{"compound": "trigonal Sc2Ge3Br6Cl6", "space_group": "P-31m", "method": "r²SCAN+rVV10", "G [GPa]": 9, "Young's modulus (Y) [GPa]": 23}
{"compound": "triclinic Mg5Zn14AlO(OH)20F19(110)", "space_group": "P1", "method": "r2SCAN", "γ_surf [J/m²]": 0.7}
{"compound": "orthorhombic La3GdO4Cl4", "space_group": "Pmm2", "method": "r²SCAN+U ΔSCF, scaled to measurement", "estimated E_abs (Ce³⁺, lowest 4f→5d) [eV]": 3.90}
{"compound": "rhombohedral Na2NbSe2(0001)", "space_group": "R3m", "method": "r²SCAN+rVV10", "γ_surf [J/m²]": 0.5}
{"compound": "W9Au3C8", "space_group": "P-6m2", "method": "r2SCAN", "E_f [eV per atom]": -0.1}
{"compound": "rhombohedral LuScO2", "space_group": "R-3m", "system": "compare: mixture", "method": "LDA", "V_LDA [Å³ per atom]": 15.09, "E_form calculated within the LDA [eV per atom]": -3.202}
{"compound": "monoclinic indium monoselenide", "space_group": "C2/m", "method": "r²SCAN+rVV10", "density ρ [g/cm³]": 5.52, "formation energy ΔE_cp relative to the most competing phases [meV per atom]": 27, "E_coh [eV per atom]": 3.30, "expt.": "InSe (phase not stated): density 5.55 g/cm³"}
{"compound": "hexagonal Hf2TaC2Sb", "space_group": "P63/mmc", "method": "r2SCAN", "magnetic moment per atom [μ_B/atom]": 0.0}